{"formula": "bare Ru(0001)", "case": "reaction AlEt3 → AlEt2* + Et* (AlEt3 = triethylaluminium) at a full inhibitor layer of aniline (bound by aniline → C6H6N* + ½ H2; 1.9 per nm²), less one molecule per cell,, 1.57 nm² cell, gas at 10 Pa", "xc": "transition-state theory on r2SCAN+rVV10", "remark": "not checked against measurements; an unconfirmed saddle; with estimated vibrations", "common logarithm of the rate coefficient for the reverse process (per second) at 250 °C": 11.9, "log10(forward TOF / s⁻¹) at 250 °C, without the back reaction": 4.3}
{"formula": "amorphous Al2O3 with 7.2 OH per nm²", "case": "reaction [C6H5N]H* + Ru(EtCp)2 → [C6H5N]Ru(EtCp)* + EtCpH (Ru(EtCp)2 = bis(ethylcyclopentadienyl)ruthenium) at a full inhibitor layer of aniline (bound by aniline + OH* → C6H6N* + H2O; 4.5 per nm²), less one molecule per cell,, 1.11 nm² cell, gas at 10 Pa", "xc": "transition-state theory on rev-vdW-DF2//r2SCAN+rVV10", "remark": "not checked against measurements; a higher saddle may lie on the way; one patch of a glass that a learned potential made; the slab has a lower form; with estimated vibrations", "common logarithm of the rate coefficient for the reverse process (per second) at 250 °C": 4.0, "log10 of the reactive sticking coefficient at 250 °C": -38.1}
{"formula": "bare Mo(110)", "case": "reaction AcOH → C2H3O* + O* + H* (in which further bonds part too; AcOH = acetic acid), 1.12 nm² cell, gas at 10 Pa", "xc": "transition-state theory on optB88-vdW//r2SCAN+rVV10", "remark": "r2SCAN+rVV10 missed its lab check on sticking probabilities; other bonds change too", "common logarithm of the rate coefficient for the reverse process (per second) at 250 °C": -14.8}
{"formula": "bare (110) face of tungsten", "case": "reaction C6H13S* → C6H13* + S* at a full inhibitor layer of hexanethiol (bound by HexSH → C6H13S* + ½ H2; 6.1 per nm²), 1.48 nm² periodic slab model", "xc": "transition-state theory on optB88-vdW//r2SCAN+rVV10", "remark": "r2SCAN+rVV10 missed its lab check on layers' densities and losses; the products may lie far above their lowest places; the reference surface relaxed to a lower form", "common logarithm of the rate coefficient for the reverse process (per second) at 250 °C": 7.9}
{"formula": "TiN(100) (clean surface)", "case": "reaction MoO2Cl2 → MoO2Cl* + Cl* at a full inhibitor layer of acetylacetone (enol) (bound by Hacac → C5H7O2* + ½ H2; 3.4 per nm²), 10 Pa gas pressure, 1.78 nm² cell", "xc": "transition-state theory on optB88-vdW//r2SCAN+rVV10", "remark": "not checked against measurements; with estimated vibrations", "common logarithm of the rate coefficient for the reverse process (per second) at 400 °C": 3.2}
{"formula": "amorphous HfO2 with 6.7 OH per nm²", "case": "reaction O-H* + BuCHCH2 → O-(BuCHCH2·H)* (BuCHCH2 = 1-hexene), 1.19 nm² cell, gas at 10 Pa", "xc": "transition-state theory on r2SCAN+rVV10", "remark": "this method missed its lab check on sticking probabilities; includes a surface proton's move; one patch of a glass that a learned potential made", "common logarithm of the rate coefficient for the reverse process (per second) at 250 °C": -0.7}
{"formula": "amorphous Si3N4 surface with 4.3 NH2 nm⁻² and 4.3 NH nm⁻²", "case": "reaction N-H* + Zr(NMe2)4 → N-Zr(NMe2)3* + HNMe2 (Zr(NMe2)4 = tetrakis(dimethylamido)zirconium), 10 Pa gas pressure, 1.16 nm² cell", "xc": "transition-state theory on r2SCAN+rVV10", "remark": "this method missed its lab check on sticking probabilities; crowded by its periodic images; includes a surface proton's move; its edge-sharing tetrahedra may be unusually reactive; one patch of a glass that a learned potential made; the slab has a lower form", "common logarithm of the rate coefficient for the reverse process (per second) at 250 °C": 13.0}
{"formula": "methylated a-SiO2 slab modeling SiOCH, bearing 2.8 Si-CH3 groups and 1.4 OH groups per nm²", "case": "reaction O-H* + Mo(NMe2)4 → O-Mo(NMe2)3* + HNMe2 (Mo(NMe2)4 = tetrakis(dimethylamido)molybdenum), 10 Pa gas pressure, 1.45 nm² cell", "xc": "transition-state theory on optB88-vdW//r2SCAN+rVV10", "remark": "r2SCAN+rVV10 missed its lab check on sticking probabilities; its electronic state is in doubt; one patch of a glass that a learned potential made; the slab may have a lower form", "common logarithm of the rate coefficient for the reverse process (per second) at 250 °C": 11.9}
{"formula": "bare (111) face of copper", "case": "reaction HfCp(NMe2)3 → C11H22HfN3* + H* (by C-H scission; HfCp(NMe2)3 = (cyclopentadienyl)tris(dimethylamido)hafnium) at a full inhibitor layer of 2,2,6,6-tetramethyl-3,5-heptanedione (enol) (bound by Hthd → C11H19O2* + ½ H2; 1.3 per nm²), 10 Pa gas pressure, 1.48 nm² cell", "xc": "transition-state theory on rev-vdW-DF2//r2SCAN+rVV10", "remark": "not checked against measurements; a product has no bond to the surface, and might desorb; the inhibitors move aside, over an unknown barrier; with estimated vibrations", "common logarithm of the rate coefficient for the reverse process (per second) at 250 °C": 12.3}